Calculated properties

HfSiO4 (I41/amd, #141), Fe on the Hf site (FeHf), charge 0, spin 3, about C1 symmetry, nucleus: O with 1 Si at 1.62 Å, 1 Hf at 2.10 Å and 1 Fe at 2.12 Å, 2.12 Å from the atom with the most spin, mean of 2 alike by DD-PBE0 on HSE06 geometries (remark: the ground state is unsure) => ¹⁷O A_iso -8.15 MHz, A_dip(¹⁷O) (A∥ = A_iso + 2A_dip) -2.96 MHz, ¹⁷O quadrupole coupling constant 2.93 MHz, net unpaired spin inside the atomic Voronoi polyhedron 0.096 electrons
baddeleyite-type HfO2, Ba-Ti pair (BaHf–TiHf), charge -3, spin 1/2, about C1 symmetry, nucleus: O with 3 Hf at 2.13 to 2.23 Å and 1 Ti at 2.24 Å, 2.24 Å from the atom with the most spin by r²SCAN on HSE06 geometries (remark: in a test radical the isotropic part was over 25% off the all-electron value) => ¹⁷O A_iso -4.15 MHz, A_dip(¹⁷O) (A∥ = A_iso + 2A_dip) -1.79 MHz
monoclinic Ga2O3, In-O pair (In(Ga)–O(i)), charge -1, spin 1/2, on the Ga site with 6 O at a mean 2.00 Å, about C1 symmetry, nucleus: O with 3 Ga at 1.86 to 1.92 Å, 2.15 Å from the atom with the most spin by DD-PBE0 on HSE06 geometries (remark: this charge is never the stable one) => ¹⁷O A_iso -58.2 MHz, A_dip(¹⁷O) (A∥ = A_iso + 2A_dip) -29.3 MHz, ¹⁷O quadrupole coupling constant 3.93 MHz, net unpaired spin inside the atomic Voronoi polyhedron 0.162 electrons
monoclinic ZrO2, Ge-Ta pair (GeZr–TaZr), charge 0, spin 1/2, about C1 symmetry, nucleus: O with 3 Zr at 2.09 to 2.18 Å, 2.54 Å from the atom with the most spin by HSE06 (remark: this charge is never the stable one) => ¹⁷O A_iso -37.6 MHz, A_dip(¹⁷O) (A∥ = A_iso + 2A_dip) -5.51 MHz, ¹⁷O quadrupole coupling constant -1.16 MHz, nuclear quadrupole coupling asymmetry η 0.10, net unpaired spin inside the atomic Voronoi polyhedron 0.046 electrons, s-projected spin magnetization within the atom's PAW sphere 0.004 electrons